Computed values

Li on Hf's site in monoclinic HfO2 [P21/c] (charge -3) was studied in r²SCAN, where its Li displacement from the ideal lattice site equals 0.20 Å.
Within r²SCAN, a substitutional Li impurity at the Zn site in B4 ZnO (q = -1) is found to have a Li displacement from the ideal lattice site of 0.00 Å.